Crystal & Space group & Case & Method & Remark & Result \\
\hline
the reaction CH3CHC* → CH2CHC* + H* on Al-terminated RuAl(100) & - & - & optB88-vdW//rev-vdW-DF2 & not checked against measurements & reaction energy (each species adsorbed separately) -0.15 eV \\
VCl4 (vanadium tetrachloride) & P21/c & - & rev-vdW-DF2 & not checked against measurements; open d shells are described poorly without a U & energy of formation -1.30 eV/atom \\
a-In–Ga–Zn–O with cation ratio In:Ga:Zn = 4:1:1 & - & In atom (bonded to 6 O; 3.78 Å from the defect) (the higher in coupling of 2 such) at an O vacancy holding two H (charge +2; as one H on metal and a hydroxyl; the missing O was bonded to 2 In, 1 Ga and 1 Zn; nearest metals In at 1.6 Å, Ga at 2.4 Å, In at 2.5 Å, Zn at 2.8 Å and In at 3.7 Å) & LAK on r2SCAN geometries & such values missed their lab check, which had only other elements; a learned potential made the glass & quadrupole coupling C_Q of ¹¹⁵In 348 MHz \\
amorphous In-Ga-Zn oxide (In:Ga:Zn = 1:4:1) & - & O atom (bonded to 1 In and 2 Ga; to 1 In and 3 Ga without the defect; 3.14 Å from the defect) at interstitial H (charge -1; as a hydroxyl; nearest metals Ga at 2.4 Å, Ga at 2.5 Å, Ga at 2.9 Å, In at 3.1 Å and Ga at 3.3 Å) & r2SCAN & not checked against measurements; a learned potential made the glass; metals trap two of the electrons, and in HSE06 such forms are almost never as stable as charge +1; without the cell's charged background, about 0.2 eV higher per unit of positive charge; with the core hole its sign may differ & initial-state O 1s binding-energy shift (relative to its element's mean in the defect-free film) 0.41 eV; initial-state O 1s binding-energy shift (relative to the same atom without the defect) -0.25 eV \\
Cp-covered Al-terminated Al3Ti(110) & - & 1.87 nm² cell & rev-vdW-DF2 & - & work function (0.5 per nm²) 4.25 eV; mean Bader charge per adsorbate (0.5 per nm²) -0.75 e; work function (1.1 per nm²) 4.22 eV; mean Bader charge per adsorbate (1.1 per nm²) -0.75 e; work function (1.6 per nm²) 4.22 eV; mean Bader charge per adsorbate (1.6 per nm²) -0.76 e \\
reaction Mo((CH3)3CN)2(CH3NCH2)(N(CH3)2)* → Mo((CH3)3CN)2(N(CH3)2)* + CH3NCH2* on Si-terminated Mo3Si(110) & - & - & harmonic transition-state theory on r2SCAN+rVV10//rev-vdW-DF2 & the same calculation in rev-vdW-DF2 missed its lab check on barriers; the barrier may be too low, as DFT didn't follow the whole path & log10 of the forward rate constant in s⁻¹ (200 °C) 9.2; log10 of the forward rate constant in s⁻¹ (300 °C) 9.9; log10 of the forward rate constant in s⁻¹ (400 °C) 10.4; log10 of the backward rate constant in s⁻¹ (300 °C, per site at unit coverages) 2.0 \\
alpha-alumina & - & V_O-F_O, charge +1, atom: O with 4 Al at 1.88 to 1.96 Å, 2.6 Å from the defect & r2SCAN ΔSCF & such values missed their lab check & core-level O 1s binding-energy shift (relative to the perfect crystal) 0.49 eV; initial-state part of the O 1s shift (relative to the perfect crystal) 0.67 eV; final-state (screening) part of the O 1s shift (relative to the perfect crystal) -0.18 eV \\
Si2Cl6(ads) on CoSi(100) with Co/Si termination & - & - & rev-vdW-DF2 & some starts fell apart, so it may be short-lived & zero-point energy change on adsorption -0.01 eV; net Bader charge on the adsorbate -0.63 e; work function change on adsorption (one adsorbate per 1.17 nm²) 0.50 eV; highest harmonic wavenumber of the adsorbate 555 cm-1 \\